Simulation summary

1. Ag$_2$Ti$_4$O$_9$ (space group C2/m), Co on the Ti site (Co$_\text{Ti}$), site 4i at 0.3 0 0.61, in equilibrium with the phases into which the crystal would decompose: r2SCAN with HSE06 band edges defect formation energy at the valence band maximum (q = +1) 0.42 eV, defect formation energy at the valence band maximum (q = 0) 0.89 eV, defect formation energy at the valence band maximum (q = -1) 1.77 eV, defect formation energy at the valence band maximum (q = -2) 3.24 eV, defect formation energy at the valence band maximum (q = -3) 6.87 eV
2. zinc-blende CdTe (space group F-43m), As on Te's site next to a vacancy of Cd: r2SCAN meta-GGA (remark: the host may rearrange around As_Te–v_Cd(0); the host may rearrange around As_Te–v_Cd(-1); As_Te–v_Cd can rearrange into a lower defect) metastable acceptor ionization energy (−/0) 0.29 eV
3. chalcopyrite MgSiP2 (space group I-42d), neutral P vacancy, P-rich: r2SCAN meta-GGA formation energy before relaxation 3.55 eV, ΔM$_{tot}$ 1 μB
4. L12 Pt3Sn (space group Pm-3m), (111) surface, ending in Pt3Sn over Pt3Sn: r2SCAN meta-GGA work function φ 5.20 eV
5. MnTi$_2$S$_6$ (space group P$\bar{3}$m1), (0001) face, top layer S, then Ti, S, S and Mn: r2SCAN+rVV10 magnetic moment within the atomic spheres of the uppermost Mn atoms 3.04 μB
6. Ga0.489Al0.511Sb (space group F-43m), random alloy: HSE06 hybrid DFT band gap from the valence band maximum to the conduction band edge near k = (0.39, 0.39, 0.39) 1.52 eV, band gap from the valence band maximum to the conduction band edge near k = (0.89, 0, 0) 1.54 eV
7. AgGaTeSe (space group Cc), Si on the Ga site (Si$_\text{Ga}$), in the growth that favours it most: r2SCAN+rVV10 with HSE06 band edges (remark: further charges may be stable) defect formation energy at the valence band maximum (q = +1) 0.06 eV, defect formation energy at the valence band maximum (q = -1) 2.45 eV
8. YNiP (space group P6$_3$/mmc), (0001) face, top layer half a plane of Y, then NiP: r2SCAN meta-GGA specific surface energy 1.95 J m⁻²
9. CaHAsO4·H2O (space group Pbcn), H vacancy, site 8d at 0.19 0.24 0.31: r2SCAN+rVV10 with HSE06 band edges number of unpaired electrons (q = +1) 0.00, number of unpaired electrons (q = 0) 1, number of unpaired electrons (q = -1) 0.00
10. Hf7ZrO16 (space group P-1), Zr vacancy, in the growth that favours it most: r2SCAN with HSE06 band edges (remark: further charges may be stable) defect formation energy at the valence band maximum (q = +1) 5.80 eV, defect formation energy at the valence band maximum (q = 0) 6.43 eV, defect formation energy at the valence band maximum (q = -1) 8.26 eV, defect formation energy at the valence band maximum (q = -2) 10.28 eV, defect formation energy at the valence band maximum (q = -3) 11.72 eV, defect formation energy at the valence band maximum (q = -4) 13.72 eV
11. ordered Hg$_{0.5}$Cd$_{0.5}$O (space group C2/m), native Hg interstitial (Hg$_\text{i}$): r2SCAN with HSE06 band edges (remark: further charges may be stable; The perfect crystal gains by a distortion that a defect or a carrier set off in another calculation, so it is probably unstable at 0 K, and these numbers are for the undistorted form) trap level E$_t$ − E$_v$ (+/2+) 1.19 eV, trap depth E$_c$ − E$_t$ (+/2+) 0.75 eV, trap level E$_t$ − E$_v$ (0/+) 1.24 eV, donor ionization energy (0/+) 0.70 eV
12. La3MgO (space group Pm-3m), (110) surface, ending in half a plane of La over LaMgO: r2SCAN+rVV10 work function φ 2.80 eV